When Al diffusing interstitially in zinc-blende GaAs (F-43m) (path: the lowest for long-range travel, charge +3) is calculated with PBEsol (remark: the same calculation in r2SCAN missed its lab check), the lowest principal value of the migration dipole tensor, P$_{saddle}$ − ⟨P$_{ground}$⟩ with the ground state averaged over its orientations (positive when it dilates the lattice) is -0.1 eV, the middle principal value of the elastic dipole difference between the transition state and the orientational average of the ground state, positive for expansion is 1.1 eV and the largest eigenvalue of ΔP$_{ij}$ = P$_{ij}$(saddle) − ⟨P$_{ij}$(ground state)⟩ averaged over orientations (positive for lattice expansion) is 1.1 eV.
When the gas-phase dissociative electron attachment e⁻ + ZnCpCl → ZnCp + Cl⁻ is calculated with B2GP-PLYP-D3(BJ)//ωB97X-D3(BJ) (remark: not checked against measurements), the 0 K thermochemical threshold energy is 0.78 eV.
We ran rev-vdW-DF2//r²SCAN+rVV10 on the reaction HfCp2Cl2 → Hf(C5H5)2Cl* + Cl* (HfCp2Cl2 = dichlorobis(cyclopentadienyl)hafnium) at a full inhibitor layer of acetylacetone (enol) (bound by Hacac → C5H7O2* + ½ H2; 2.7 per nm²), less one molecule per cell, on bare Cu(111) (1.48 nm² cell) (remark: not checked against measurements; the inhibitors move aside, over an unknown barrier) and found that its E(adsorbed products) − E(separated reactants) is -0.09 eV.
When a rearranged form of α-cristobalite SiO2(101) with NH2, after replacing 1.2 NH2 per nm² by Cl (surface area of 1.63 nm² per cell) is calculated with rev-vdW-DF2//r²SCAN+rVV10 (remark: the surface is metastable, as it has a lower form), the vacuum-level shift ΔE$_{vac}$ from the unmodified surface, with the slab-interior potential as reference is 0.65 eV.
When an O atom (bonded to 3 In and 1 Zn at 2.11 to 2.29 Å) in low-density a-InGaZnO$_4$ (ρ = 5.24 g/cm³) (defect-free, melt-quenched sample 7) is calculated with HSE06 on r²SCAN geometries (remark: such values missed their lab check; a learned potential made the glass; the sign means little, as η is near 1), the ¹⁷O QCC (C_Q) is 3.26 MHz.
We ran HSE06 on an adatom of Hf on free-standing monolayer 2H-MoTe2 (remark: a charge is only barely stable) and found that its lowest-energy charge state for a mid-gap Fermi level is 1 e, its highest accessible stable charge state q is 1 e and its lower end of the range of stable charges is -1 e.
When *Al(CH$_3$)$_2$ → *Al(CH$_3$) + *CH$_3$ on the Al-terminated (100) facet of RuAl is calculated with harmonic transition-state theory on optB88-vdW//rev-vdW-DF2 (remark: the same calculation in rev-vdW-DF2 missed its lab check on barriers), the 200 °C forward rate constant, log10(k/s⁻¹) is 6.9, the 300 °C forward rate constant, log10(k/s⁻¹) is 7.9, the 400 °C forward rate constant, log10(k/s⁻¹) is 8.6 and the log10 of the backward rate constant in site⁻¹ s⁻¹ at 300 °C and unit coverages is 10.2.
We ran harmonic transition-state theory on r²SCAN+rVV10//rev-vdW-DF2 on the loss of one H atom from adsorbed CH$_2$CO to the Pt(111) surface, leaving CHCO* and H* (remark: the same calculation in rev-vdW-DF2 missed its lab check on barriers) and found that its 200 °C forward rate constant, log10(k/s⁻¹) is 7.2, its 300 °C forward rate constant, log10(k/s⁻¹) is 8.2, its 400 °C forward rate constant, log10(k/s⁻¹) is 8.9, its log10 of the backward rate constant in site⁻¹ s⁻¹ at 300 °C and unit coverages is 5.6 and its log10 of the reactive sticking coefficient at 300 °C is 0.0.
When the reaction Hf(OtBu)4 → Hf(OtBu)3* + OtBu* (Hf(OtBu)4 = tetrakis(tert-butoxo)hafnium) at a full inhibitor layer of butylphosphonic acid (bound by BuPO3H2 → PC4H10O3* + ½ H2; 5.4 per nm²) on clean tungsten (110) surface (cell footprint 1.48 nm², gas pressure set to 10 Pa) is calculated with transition-state theory on rev-vdW-DF2//r²SCAN+rVV10 (remark: not checked against measurements; a structure isn't fully relaxed; a surface atom is drawn up, over an unknown barrier; from a constrained structure, not a true saddle; the final products' energy is unknown; the top may be a constrained point on the way into the layer; with estimated vibrations), the log10 of the site-normalised net rate (s⁻¹) at 150 °C, parallel reactions not considered is -111.6, the log10 of the site-normalised net rate (s⁻¹) at 250 °C, parallel reactions not considered is -91.7 and the log10 of the site-normalised net rate (s⁻¹) at 350 °C, parallel reactions not considered is -78.1.
When an O atom (neighbours Zn at 1.96 Å (which has 5 O), Zn at 2.05 Å (5 O), Zn at 2.05 Å (5 O), In at 2.11 Å (6 O)) in amorphous In-Ga-Zn-O (In:Ga:Zn = 1:3:2) (defect-free, melt-quenched sample 3) is calculated with r²SCAN ΔSCF (remark: not checked against measurements; a learned potential made the glass), the O 1s chemical shift in binding energy, referenced to the average of all O sites in the defect-free film is -0.44 eV.
When aqueous-phase [RuO$_4$]− (tetrahedral, doublet) is calculated with ωB97M-V/SMD//B3LYP-D4 with no outer waters, the HOMO level is -8.654 eV, the orbital energy of the possibly diffuse LUMO is -1.601 eV, the implicit-solvent free energy of solvation is -239.5 kJ/mol and the dipole moment μ about the centre of mass is 0.01 D.
When Ga adatom on free-standing 1H-MoS$_2$ monolayer with a θ = 21.8° 5-7 tilt GB featuring Mo-Mo bonds is calculated with rev-vdW-DF2 on r²SCAN+rVV10 geometries (remark: not checked against measurements; assumes that the spin changes freely; leaving the opening costs more), the E$_b$ for penetration through the sheet, from the landing site is 0.58 eV.